compound & symmetry & case & theory & remark & density of states within about 0.4 eV of the Fermi energy [states/eV per atom] \\
\hline
Sr2PtZn3Ga4 intermetallic & No. 21 & Au on the Zn site (5-fold site), 1/9 substitution & DFT-PBEsol & - & 0.430 \\
Mo2V2S5Se3 & No. 6 & neutral vanadium-site vacancy (next to 1 S and 5 Se), supercell of 24 atoms & r²SCAN+D3(BJ) & doubtful: the cell, or its vacuum, may be too small for this result & 0.359 \\
fluorite-type PtSn2 & Fm-3m & Pd substituting for Sn, 1 in 16 & WC & - & 0.383 \\
Ti2MoC2Si & No. 187 & P on the C site (next to 3 Mo and 3 Ti), 1/16 substitution & DFT-r2SCAN & - & 0.371 \\